In3GaSe3S (#156), In-site Ge (site 1 of 3), under +3% of biaxial strain in the (0001) plane (on the ordered crystal's own axes), 1 in 12 / PBE+D3 / theoretical energy gap between occupied and unoccupied states 0.000 eV
LuSi2TaO8 (#82), neutral Si monovacancy (site 1 of 2), 24-atom cell / mBJ / theoretical energy gap between occupied and unoccupied states 3.373 eV
Sc2InN3 (#71), N-site Ge (site 1 of 2), 1 in 15 / PBE0+D3(BJ) / theoretical energy gap between occupied and unoccupied states 1.158 eV / net spin magnetization integrated over the cell 1 Bohr magnetons / largest on-site spin moment 0.235 Bohr magnetons
InB2N3 (#156), In-site Sn (site 2 of 2), 1 in 8 / DFT (LDA) / theoretical energy gap between occupied and unoccupied states 0.000 eV
MoWS4 (P-6m2), Sb substituting for Mo, under -1% of biaxial strain in the (0001) plane, 1 in 4 / PW91 / theoretical energy gap between occupied and unoccupied states 0.000 eV
SnSi7C8 (#160), Si-site Ga (site 5 of 7), 14.3% Ga / DFT-PBE / theoretical energy gap between occupied and unoccupied states 0.000 eV
Mo2S3Se (P3m1), neutral Mo vacancy (next to 3 S and 3 Se), 24-atom cell / PBE+D3(BJ) (remark: doubtful: the moment doesn't fit the electron count, so bands are partly filled on this k-mesh) / theoretical energy gap between occupied and unoccupied states 0.000 eV
BaTiO3 (barium titanium oxide) (#38), Ti-site Ni, 25% Ni / DFT-HSE06 / theoretical energy gap between occupied and unoccupied states 1.729 eV